Crystal & Symmetry & Functional & Result \\
\hline
LaSbO4 & C2/c & r2SCAN meta-GGA & density 6.43 g/cm³; formation energy with respect to competing phases 43 meV per atom; atomisation energy per atom 5.51 eV atom⁻¹ \\
RbY$_{2}$SbSe$_{5}$ & Pm, #6 & r2SCAN+rVV10 & density 4.74 g/cm³; formation energy with respect to competing phases 27 meV per atom; atomisation energy per atom 4.44 eV atom⁻¹ \\
ScCo$_{2}$Zn & Fm-3m, #225 & r2SCAN meta-GGA & volume per atom 13 Å3/atom \\
Mg$_{2}$NiMn$_{3}$O$_{8}$ & Cm, #8 & r2SCAN meta-GGA & volume per atom 10 Å3/atom \\